crystal & case & method & remark & calculated energy band gap (at the transition state) [eV] \\
\hline
Fe-doped polar orthorhombic ZrO2 (Pca2₁) with Fe on 18.8% of cation sites and charge-compensating vacancies on 4.69% of O sites & stress-free, one quasi-random Zr26Fe6O61 cell, uniform polarization reversal through the tetragonal structure & HSE06 on r²SCAN+rVV10 geometries & includes an atom's hop to another site; an electronic state is unsure & 3.43 \\